DFT results

At the DFT (PBE) level, a sheet of Mg2Fe2Cl2I5Br (remark: doubtful: it includes the strain energy of another functional's geometry) shows a mixing enthalpy ΔH_mix with respect to MgFeClBr3 and MgFeClI3 in the same 2D structure of -1.248 meV per atom. According to hybrid DFT (HSE06), a sheet of MgFeClI2Br (remark: doubtful: it includes the strain energy of another functional's geometry) has a mixing enthalpy ΔH_mix with respect to MgFeClBr3 and MgFeClI3 in the same 2D structure of -4.957 meV per atom.